formula & space group & functional & remark & ΔE_f [eV/atom] & lab value \\
\hline
Ce₂NiZrO₆ & Fm-3m & r2SCAN & doubtful: it includes the strain energy of another functional's geometry & -3.0 & - \\
Fe₆GeSi & P4/mmm & PET-OMat-S (machine-learned potential) & - & -0.2 & - \\
Zn₃Bi₂S₂Cl₈ & C2/m & PBEsol & - & -0.9 & - \\
cubic germanium telluride & - & r2SCAN & - & 0.0 & GeTe (R3m): formation enthalpy -32.64 kJ/mol (298 K) \\
Ga₂SeS & P-6m2 & PBE+D3(BJ) & - & -0.6 & - \\
Ge4SSe3 & Pm & LDA & doubtful: it includes the strain energy of another functional's geometry & -0.2 & - \\
Na2LiS3 & Amm2 & PET-MAD-S 1.6 (machine-learned potential) & - & -1.0 & - \\
NbMo3N4 & P2/m & PET-OMat-S (machine-learned potential) & - & -0.6 & - \\
Na₂Sb₂O₃Se & Imm2 & PBE & - & -1.1 & - \\
TiNbSi₄ & Amm2 & PET-OMat-S (machine-learned potential) & - & -0.5 & - \\
cobalt(II) telluride (CoTe) & P6₃/mmc & r2SCAN & - & 0.1 & formation enthalpy -37.6 kJ/mol (NiAs type, 298 K) \\
B2NP & P3m1 & PBE+D3(BJ) & - & 0.0 & - \\
VCrP₈ & C2 & PET-OMat-S (machine-learned potential) & - & -0.3 & - \\
AgAs₂ & I4/mmm & MACE-MPA-0 (machine-learned potential) & - & 0.3 & - \\
Mg₃HgSTe₃ & Pmm2 & PBEsol & - & -0.7 & - \\
IrCuAl₂ & Cmmm & SevenNet-l3i5 (machine-learned potential) & - & -0.5 & - \\
IrPdNi₂Si₄ & Pm & PBEsol & - & -0.6 & - \\
Zn₂ScAl₃O₈ & R-3m & PBEsol & - & -2.8 & - \\
Ta₃V₇C₆ & P-62m & PET-MAD-S 1.6 (machine-learned potential) & - & -0.3 & - \\
TaNbN₂ & P4/mmm & r2SCAN & - & -1.1 & - \\
Pd3AlPb2Br2 & Imm2 & optB88-vdW & - & -0.3 & - \\
Ba₃HfSn₂O₉ & P4/mmm & SCAN & doubtful: it includes the strain energy of another functional's geometry & -3.0 & - \\
ZrWS4 & P-6m2 & rev-vdW-DF2 & - & -1.2 & - \\
Cs₄BiNbCl₁₂ & P-3m1 & MACE-MPA-0 (machine-learned potential) & - & -1.7 & - \\